Crystal & Space group & Case & Method & Formation energy [eV/atom] \\
\hline
Sc5In2N7 & #12 & ordering with C2/m symmetry, 38% of pairs unlike & vdW-DF-cx & -1.73 \\